Co7PdN2 (P4/mmm) by DFT (r2SCAN) => net moment 1.23 μB/atom
Li2Fe3Mo3O8 (C2/m) by r2SCAN+U (remark: the magnetic order is undecided) => net moment 0.00 μB/atom
RbCu2As4 (P42/mmc, No. 131) by r2SCAN+rVV10 => net moment 0.00 μB/atom
Sr3NiH2O3 (P4/mmm, No. 123) by DFT (r2SCAN) => net moment 0.00 μB/atom
CoMnS2 (P-4m2) by DFT (r2SCAN) => calculated least direct gap 0.67 eV
Li3AsSe4 (P-43m, No. 215) by DFT (r2SCAN) => energy of formation -0.79 eV/atom
WBO4 (I41/amd, No. 141) by DFT (r2SCAN) => density 8.09 g/cm³, energy above competing phases 104 meV/atom, cohesive energy 6.52 eV/atom
Mg3MnTe4 (Pnma, No. 62) by r2SCAN+rVV10 => calculated band gap 2.51 eV
LiFeF3 (P1, No. 1) by DFT (r2SCAN) => largest atomic moment 3.47 μB, magnetisation 0.44 T
ScPdAs (P-62m, No. 189), compare: structure by LDA against the same structure => energy in LDA above the lower structure in its try's report 15 meV per atom
Ba3La2Al2O8(O2) (I4/mmm, No. 139) by DFT (r2SCAN) => calculated band gap 2.29 eV
ScZr2Br2Cl5 (C2, No. 5) by r2SCAN+rVV10 => density 3.65 g/cm³, energy above competing phases 40 meV/atom, cohesive energy 4.61 eV/atom
HgZr2O4F2 (C2/m, No. 12) by DD-r2SCANH with spin-orbit coupling => excess of the least direct gap over the band gap by DD-r2SCANH 0.04 eV
KAgBa3Te3 (P4/mmm) by r2SCAN+rVV10 => density 4.60 g/cm³, energy above competing phases 106 meV/atom, cohesive energy 3.77 eV/atom
Li2VO2 (P-3m1, No. 164) by hybrid DFT (HSE06) => energy of formation -2.13 eV/atom
MgGe2F6 (P21/c) by DFT (r2SCAN) => energy of formation -2.75 eV/atom
Li7N2F (R3m, No. 160) by DFT (PBEsol) => energy of formation -0.85 eV/atom
LiPd2F6 (P42nm, No. 102) by DFT (r2SCAN) => largest altermagnetic splitting 0.24 eV, mean altermagnetic splitting 0.033 eV, lead of the best altermagnetic order over the best other 2.4 meV per magnetic atom
HfRhPt (P4/nmm, No. 129) by DFT (r2SCAN) => net moment 0.00 μB/atom
Mo2Ni3Ga2B2 (Cmmm, No. 65) by DFT (PBE) => bulk modulus 200 GPa
Ni3Bi (I4/mmm, No. 139) by DFT (r2SCAN) => shear modulus 28 GPa, Young's modulus 72 GPa
Sr2MgH6 (P-3m1, No. 164) by DFT (r2SCAN) => net moment 0.00 μB/atom
tetragonal SrTiO3 (I4/mcm) by DFT (r2SCAN) => electronic permittivity by r2SCAN 5.65; vs experiment: SrTiO3 (Pm-3m): electronic permittivity = 6.2 (from n squared)
HgAl2Te4 (I-4, No. 82) by an optimally tuned hybrid (PBE-based, with a spin-orbit correction) => calculated excess of the least direct gap over the band gap, by the optimally tuned hybrid 0.05 eV
LaBe2H7 (P41212, No. 92) by r2SCANh => net moment 0.00 μB/atom
C3N3Cl3 (C2/c, No. 15) by r2SCAN+rVV10 => net moment 0.00 μB/atom
cubic RbPbCl3 by HSE06 with spin-orbit coupling => calculated band gap 1.34 eV
Co5Pd (R32) by DFT (r2SCAN) => largest atomic moment 2.01 μB, magnetisation 1.62 T, size of the spin polarisation at Fermi level 61 %, lead of parallel spins over the best other order 151.2 meV per magnetic atom
Co2(PO4)F (C2/c, No. 15) by r2SCAN+U+rVV10 => volume 10.7 Å³/atom
K4MgTe3O12 (Im-3m, No. 229) by hybrid DFT (HSE06) => calculated least direct gap 1.79 eV
Cu2Mg2Se2S (P-3m1, No. 164), ISPIN = 1 by HSEsol => energy of formation -0.95 eV/atom
K4Cr3F12 (P4/mmm, No. 123) by r2SCAN+U => volume 14.3 Å³/atom